Calculated properties

v2-sregTM predicts that Ga2Ca2Sr (P4/mbm) (remark: doubtful) has a N(E) within ~0.2 eV of EF of 0.623 states/eV per atom. GGA-PBEsol gives the (110) surface of Y4RuNi3 (P4/mmm) (7.1 Å film) a N(E) within ~0.2 eV of EF of 0.847 states/eV per atom. v2-sregTM predicts that the (001) surface plane of NiPd2RuGe2 (P4_2/nmc) (19.1 Å thick) has a N(E) within ~0.2 eV of EF of 0.865 states/eV per atom. HSE predicts that the (010) surface plane of VSc2C2 (C2/c) (4.8 Å thick) has a N(E) within ~0.2 eV of EF of 0.670 states/eV per atom. GGA-PBEsol predicts that Ga3Pd2Mg2 (C2/m) has a N(E) within ~0.2 eV of EF of 0.267 states/eV per atom, a GH of 44.83 GPa, a VRH Young's modulus of 115.8 GPa, a ν_VRH of 0.292, a polycrystalline P-wave velocity of 4.791 km/s and a vt (polycrystal) of 2.598 km/s. LDA gives a (110) film of Sr4RhAg2 (about 13 Å thick (on the ordered crystal's own axes)) a N(E) within ~0.2 eV of EF of 0.660 states/eV per atom. LDA gives Sc2SiSe (Cmcm) a N(E) within ~0.2 eV of EF of 0.492 states/eV per atom. r²SCAN gives V2CoNiSi2 (R-3m) a N(E) within ~0.2 eV of EF of 0.770 states/eV per atom, a near-EF spin polarization of 10.87 % and a maximum spin magnetic moment on a single atom of 0.948 μ_B. LDA predicts that the (100) surface plane of Sc2Y2Ge2N (I4/mmm) (6.4 Å thick) has a N(E) within ~0.2 eV of EF of 0.830 states/eV per atom. LDA gives the (100) surface plane of Al4CoSc2Ge2 (I4/mmm) (4.0 Å thick) a N(E) within ~0.2 eV of EF of 0.713 states/eV per atom. WC gives Ti3RuZn2 (P4/mmm) a N(E) within ~0.2 eV of EF of 0.460 states/eV per atom. HSE predicts that the (0001) surface plane of InPt3 (P6_3/mmc) (9.2 Å thick) has a N(E) within ~0.2 eV of EF of 0.674 states/eV per atom.